Computed values

When CuAlTe2 (R3m) is calculated with GAM (remark: doubtful: it includes the strain energy of another functional's geometry), the formation energy per atom is 0.1 eV atom⁻¹.